DFT results

Cd on Ag's site in NaAgCl2 (R-3m) was studied in derived from HSE06, and from the study of a defect (r²SCAN, against HSE06's band edges, with one trapped carrier's self-interaction removed), where its defect formation energy of the ionised donor at the conduction band edge equals 2.73 eV.